DFT results

Formula  Case  Functional  Remark  log10[uptake rate on W(110) / uptake rate on SiO2] at 250 °C
clean W(110) vs. amorphous SiO2 with 4.1 OH/nm²  initial uptake of MoCl5 after the inhibitor pentanenitrile (100 Pa; a full layer wherever it stays), precursor partial pressure 10 Pa  transition-state theory on optB88-vdW//r2SCAN+rVV10 (no better than guessing on published processes)  r2SCAN+rVV10 missed its lab check on sticking probabilities; first steps on ideal surfaces, not a film's selectivity; one patch of a glass that a learned potential made; the slab has a lower form; this approach missed its lab check on selectivity; uptake on SiO2 may be too low; uptake on W(110) is rough  -0.6